Antisite N on the Ge sublattice (NGe) in magnesium germanium nitride (I-42d, No. 122) was studied in r2SCAN with HSE06 band edges, where its zero-phonon line (ZPL) for hole capture at q = 0 equals 2.20 eV, its Franck–Condon relaxation energy on hole trapping by the 0 charge state equals 0.70 eV, its mean energy of the phonons coupled to hole capture by a centre of charge 0 equals 56 meV, its lower-bound estimate of the Huang–Rhys parameter S for hole trapping in charge state 0 equals 12.5, its classical NMP hole-capture barrier (initial charge state 0) equals 0.81 eV and its PL band maximum ħω_max for radiative capture of a VBM hole in charge state 0 equals 1.50 eV. A substitutional Br impurity at the S site (BrS) in strontium disulfide (I4/mcm, No. 140) was studied in r2SCAN with HSE06 band edges, where its ZPL of the conduction-band-to-defect transition (initial charge state 0) equals 1.35 eV, its Franck–Condon shift for electron capture at charge 0 equals 0.67 eV, its avg. phonon energy (e⁻ capture at q = 0) equals 25 meV, its Huang–Rhys factor S (lower bound, electron capture, q = 0) equals 26.5, its classical nonradiative multiphonon (NMP) barrier for electron capture in charge state 0 equals 0.17 eV and its peak emission energy E<sub>em</sub> for electron capture at charge 0 (if radiative) equals 0.68 eV. Within r2SCAN with HSE06 band edges, Cl on O's site in BiTeO4 (C2) (site 4c at 0.1 0.3 0.36) is found to have a zero-phonon line (ZPL) for hole capture at q = -1 of 2.03 eV, a Franck–Condon relaxation energy on hole trapping by the -1 charge state of 1.21 eV, a mean energy of the phonons coupled to hole capture by a centre of charge -1 of 36 meV, a lower-bound estimate of the Huang–Rhys parameter S for hole trapping in charge state -1 of 33.5, a classical NMP hole-capture barrier (initial charge state -1) of 0.14 eV and a PL band maximum ħω_max for radiative capture of a VBM hole in charge state -1 of 0.83 eV. An O-site vacancy (VO) in double perovskite barium dysprosium niobate was studied in r2SCAN with HSE06 band edges (remark: further charges may be stable; The perfect crystal gains by a distortion that a defect or a carrier set off in another calculation, so it is probably unstable at 0 K, and these numbers are for the undistorted form), where its zero-phonon line (ZPL) for hole capture at q = +1 equals 3.47 eV, its Franck–Condon relaxation energy on hole trapping by the +1 charge state equals 1.05 eV, its mean energy of the phonons coupled to hole capture by a centre of charge +1 equals 53 meV, its lower-bound estimate of the Huang–Rhys parameter S for hole trapping in charge state +1 equals 19.8, its classical NMP hole-capture barrier (initial charge state +1) equals 1.38 eV and its PL band maximum ħω_max for radiative capture of a VBM hole in charge state +1 equals 2.42 eV.